Computed values

Yb2Ag3RuSi4 (C222) | optB88-vdW (remark: doubtful: it includes the strain energy of another functional's geometry) | ΔE_f: -0.37 eV per atom
orthorhombic CuSi2P3 (Imm2, #44) | r2SCAN meta-GGA | ΔE_f: -0.27 eV per atom
ZnSnAs2 (R3m) | DFT (PBEsol) | ΔE_f: -0.12 eV per atom [experiment: ZnSnAs2 (I-42d): formation enthalpy = -58.6 kJ/mol]
tetragonal Ca3AgIn2 (P4/mmm, #123) | GAM | ΔE_f: -0.24 eV per atom
orthorhombic BiN2F5 (Immm, #71) | rVV10 | ΔE_f: -1.39 eV per atom
orthorhombic HgPb2Sn2Te5 (Imm2, #44) | HSE06 hybrid DFT | ΔE_f: -0.29 eV per atom
orthorhombic Tl2PdO2 (Cmc21, #36) | DFT (PBEsol) | ΔE_f: -0.51 eV per atom
orthorhombic TaMoPt2Al4 (Pmmm, #47) | HSE06 hybrid DFT | ΔE_f: -0.57 eV per atom
tetragonal KLi2PS4 (I-42m, #121) | optB86b-vdW (remark: doubtful: it includes the strain energy of another functional's geometry) | ΔE_f: -1.11 eV per atom
ScInW2O8 (P-3m1) | DFT (PBEsol) | ΔE_f: -2.31 eV per atom
VHfWC3 (P-3m1) | HSE06 hybrid DFT (remark: doubtful: it includes the strain energy of another functional's geometry) | ΔE_f: -0.43 eV per atom
rhombohedral HgCd3STe3 (R3m, #160) | r²SCAN+D4 | ΔE_f: -0.49 eV per atom